unsupported 5-cation-layer HfO2 (101) slab cleaved from the tetragonal P42/nmc phase, indexed on a 3.6 × 3.6 × 5.2 Å cell, with 4 × (O replaced by NH) on each face per 45 Å² cell by r²SCAN on r²SCAN+rVV10 geometries (remark: not checked against measurements; it may have no barrier to the lower form; sensitive to the arrangement of H; only metastable) → magnitude of the difference between its faces' vacuum levels 0.01 eV